{"formula": "the gas-phase ion-pair formation e⁻ + IrH(CO)2 → IrH(CO)⁻ + CO⁺ + e⁻", "xc": "r2SCAN-D4//ωB97X-D3(BJ)", "remark": "not checked against measurements; includes a large, rough spin-orbit shift", "thermochemical reaction threshold ΔE(0 K) [eV]": 14.19}